r2SCAN+rVV10 predicts that calcium boride (CaB<sub>4</sub>) (space group P4/mbm) has a net magnetic moment μ of 0.00 μ_B/atom.
r2SCAN+U gives orthorhombic Ni<sub>3</sub>(AsO<sub>4</sub>)<sub>2</sub> (remark: the magnetic order is undecided) a net magnetic moment μ of 0.15 μ_B/atom.
DFT-r2SCAN predicts that actinium niobium oxide (AcNbO<sub>4</sub>) (space group I4<sub>1</sub>/a) has a net magnetic moment μ of 0.00 μ_B/atom.
rev-vdW-DF2 gives As<sub>2</sub>Te<sub>2</sub>S (space group R-3m) a net magnetic moment μ of 0.00 μ_B/atom.
DFT-r2SCAN gives titanium oxide (Ti<sub>4</sub>O) (space group Pm-3m) a net magnetic moment μ of 0.00 μ_B/atom.
r2SCAN+rVV10 predicts that silver cadmium aluminum telluride (AgCdAlTe<sub>3</sub>) (space group Cc) has a net magnetic moment μ of 0.00 μ_B/atom.
DFT-r2SCAN predicts that Sr<sub>7</sub>Al<sub>12</sub>MoO<sub>24</sub>Se<sub>2</sub> (space group Cm) (remark: the magnetic order is undecided) has a net magnetic moment μ of 0.09 μ_B/atom.
DFT-r2SCAN predicts that NaBa<sub>2</sub>IO<sub>6</sub> (space group Fm-3m) has a net magnetic moment μ of 0.00 μ_B/atom.
DFT-r2SCAN predicts that barium scandium oxide (Ba<sub>3</sub>Sc<sub>2</sub>O<sub>6</sub>) (space group I4/mmm) has a net magnetic moment μ of 0.00 μ_B/atom.
r2SCAN+rVV10 predicts that Pd<sub>4</sub>AuIn intermetallic (space group C2/m) has a net magnetic moment μ of 0.00 μ_B/atom.
DFT-r2SCAN predicts that NiRh<sub>3</sub>Zn<sub>4</sub> intermetallic (space group P4/mmm) has a net magnetic moment μ of 0.00 μ_B/atom.
DFT-HSE06 predicts that cadmium oxide (CdO) (space group Pm-3m) has a net magnetic moment μ of 0.00 μ_B/atom.
DFT-PBEsol predicts that V3SiN (space group Cmcm) has a net magnetic moment μ of 0.00 μ_B/atom.
r2SCAN+rVV10 predicts that Pb27Ti2IrO33 (space group P1) (remark: the magnetic order is undecided) has a net magnetic moment μ of 0.02 μ_B/atom.
DFT-r2SCAN gives Ag2ZnSiO4 (space group Pc) a net magnetic moment μ of 0.00 μ_B/atom.
DFT-r2SCAN gives Y<sub>2</sub>AgZn<sub>16</sub> intermetallic (space group R3m) a net magnetic moment μ of 0.00 μ_B/atom.
r2SCAN+rVV10 predicts that ordered CoSeI<sub>0.5</sub>Cl<sub>0.5</sub> (space group Pmm2) (remark: the magnetic order is undecided) has a net magnetic moment μ of 0.00 μ_B/atom.
DFT-r2SCAN gives Sr<sub>3</sub>Au<sub>4</sub>Ga<sub>4</sub> intermetallic (space group Immm) a net magnetic moment μ of 0.00 μ_B/atom.
DFT-PBEsol gives pyrochlore iridate Y<sub>2</sub>Ir<sub>2</sub>O<sub>7</sub> a net magnetic moment μ of 0.00 μ_B/atom.
DFT-r2SCAN gives barium iridium oxide (Ba<sub>3</sub>Ir<sub>2</sub>O<sub>9</sub>) (space group R-3c) a net magnetic moment μ of 0.00 μ_B/atom.
r2SCAN+rVV10 gives (NO<sub>2</sub>)NbF<sub>6</sub> (space group Cmmm) a net magnetic moment μ of 0.00 μ_B/atom.
r2SCAN+rVV10 gives Sc<sub>3</sub>SeS<sub>2</sub> (space group C2/m) a net magnetic moment μ of 0.00 μ_B/atom.
DFT-r2SCAN predicts that Mg2CrN3 (space group Cmc21) (remark: the magnetic order is undecided) has a net magnetic moment μ of 0.17 μ_B/atom.
DFT-r2SCAN gives scandium hafnium nitride (Sc<sub>2</sub>Hf<sub>3</sub>N<sub>4</sub>) (space group C2/m) a net magnetic moment μ of 0.00 μ_B/atom.
r2SCAN+D4 predicts that ScSbSe<sub>3</sub> (space group R3m) has a net magnetic moment μ of 0.00 μ_B/atom.
DFT-r2SCAN gives TmMn<sub>6</sub>Ga<sub>2</sub>Sn<sub>4</sub> intermetallic (space group P6/mmm) (remark: 4f moments left out) a net magnetic moment μ of 0.00 μ_B/atom.
DFT-r2SCAN predicts that Fe<sub>5</sub>Ni<sub>3</sub> intermetallic (space group P4/mmm) has a net magnetic moment μ of 2.05 μ_B/atom. When Fe0.625Ni0.375 (alloy) is measured, the saturation moment per atom is 1.914 μB (2 K, mean moment, mainly fcc).
r2SCAN+rVV10 predicts that tetragonal CsPb<sub>2</sub>Cl<sub>5</sub> (space group I4/mcm) has a net magnetic moment μ of 0.00 μ_B/atom.
DFT-r2SCAN gives silver mercury gallium sulfide (AgHg<sub>2</sub>GaS<sub>4</sub>) (space group I-42m) a net magnetic moment μ of 0.00 μ_B/atom.
DFT-r2SCAN predicts that lithium scandium oxide (LiSc<sub>2</sub>O<sub>3</sub>) (space group Cmmm) has a net magnetic moment μ of 0.00 μ_B/atom.
DFT-r2SCAN predicts that Cu<sub>2</sub>ZnSiTeSe<sub>3</sub> (space group P1) has a net magnetic moment μ of 0.00 μ_B/atom.
DFT-r2SCAN gives KTl(CN)<sub>4</sub> (space group I4<sub>1</sub>/a) a net magnetic moment μ of 0.00 μ_B/atom.